formula & space group & method & formation energy [eV/atom] \\
\hline
SiTi2 & I4/mcm, No. 140 & r2SCAN meta-GGA & -0.72 \\